First-principles data

At the rev-vdW-DF2 level, PbMgO2 in P4mm shows a hole effective mass m_h* harmonically averaged over directions of 1.371 m_0.
At the PBE+D3(BJ) level, InBAlAs3 in Cm shows a hole effective mass m_h* harmonically averaged over directions of 0.124 m_0.
According to PBEsol, Ga6P4SbAs in Cm has a hole effective mass m_h* harmonically averaged over directions of 0.147 m_0.
According to PBEsol, Al2InAs3 in P3m1 has a hole effective mass m_h* harmonically averaged over directions of 0.184 m_0.